Calculated properties

With r2SCAN meta-GGA, we obtain for a Ga atom (bonded to 4 O at 1.79 to 1.89 Å) in amorphous GaZnO_x (Ga/Zn = 2/1) (defect-free, melt-quenched sample 2) (remark: such values missed their lab check; a learned potential made the glass) a NQCC C_Q for Ga-71 of 16.3 MHz and a η (EFG) of 0.37.
With LAK on r²SCAN geometries, we obtain for a Ga atom (bonded to 4 O and 1 H; to 5 O without the defect; 1.82 Å from the defect) at an O vacancy holding two H (charge +2; as one H on metal and a hydroxyl; the missing O was bonded to 3 Ga; nearest metals Ga at 1.8 Å, Ga at 1.9 Å, Ga at 2.4 Å, Ga at 3.1 Å and Ga at 3.5 Å) in am-Ga2O3 (remark: such values missed their lab check; a learned potential made the glass) a NQCC C_Q for Ga-71 of 32.5 MHz.
With LAK on r²SCAN geometries, we obtain for a Ga atom (bonded to 5 O; to 4 O without the defect; 2.44 Å from the defect) at interstitial H (charge +1; as a hydroxyl; nearest metals Ga at 2.4 Å, In at 2.7 Å, Ga at 2.8 Å, Zn at 2.9 Å and In at 3.5 Å) in InGaZnO4 in a low-density amorphous state at 5.53 g/cm³ (remark: such values missed their lab check; a learned potential made the glass) a NQCC C_Q for Ga-71 of 32.9 MHz.
With LAK on r²SCAN geometries, we obtain for a Ga atom (bonded to 4 O at 1.83 to 1.86 Å) in amorphous multicomponent oxide with In, Ga and Zn cations in a mole ratio of 2:2:1 (defect-free, melt-quenched sample 2) (remark: such values missed their lab check; a learned potential made the glass; the sign means little, as η is near 1) a NQCC C_Q for Ga-71 of 13.8 MHz.
Calculations on a Ga atom (bonded to 4 O; 3.96 Å from the defect) at an O vacancy (charge 0; the missing O was bonded to 1 In, 1 Ga and 1 Zn; nearest metals Ga at 1.6 Å, Zn at 1.8 Å, In at 2.0 Å, Zn at 3.4 Å and Ga at 3.5 Å) in amorphous multicomponent oxide with In, Ga and Zn cations in a mole ratio of 1:2:1 with HSE06 on r²SCAN geometries (remark: such values missed their lab check; a learned potential made the glass) yield a NQCC C_Q for Ga-71 of -11.6 MHz.
With LAK on r²SCAN geometries, we obtain for a Ga atom (bonded to 4 O; 3.39 Å from the defect) at an O vacancy (charge 0; the missing O was bonded to 2 In and 1 Ga; nearest metals In at 1.7 Å, In at 1.8 Å, Ga at 2.4 Å, In at 3.0 Å and Ga at 3.4 Å) in amorphous multicomponent oxide with In, Ga and Zn cations in a mole ratio of 3:2:1 (remark: such values missed their lab check; a learned potential made the glass) a NQCC C_Q for Ga-71 of 15.5 MHz.
With LAK on r²SCAN geometries, we obtain for a Ga atom (bonded to 5 O at 1.87 to 2.09 Å) in amorphous multicomponent oxide with In, Ga and Zn cations in a mole ratio of 1:3:2 (defect-free, melt-quenched sample 4) (remark: such values missed their lab check; a learned potential made the glass) a NQCC C_Q for Ga-71 of -13.0 MHz.
With LAK on r²SCAN geometries, we obtain for a Ga atom (bonded to 4 O; 3.10 Å from the defect) at an O vacancy holding one H (charge -1; as H on metal; the missing O was bonded to 3 Ga; nearest metals Ga at 1.6 Å, In at 1.8 Å, Ga at 2.1 Å, Ga at 3.1 Å and Ga at 3.4 Å) in amorphous In-Ga oxide (In:Ga = 1:5) (remark: such values missed their lab check; a learned potential made the glass; metals trap two of the electrons, and in HSE06 such forms are almost never as stable as charge +1; the sign means little, as η is near 1) a NQCC C_Q for Ga-71 of 22.8 MHz.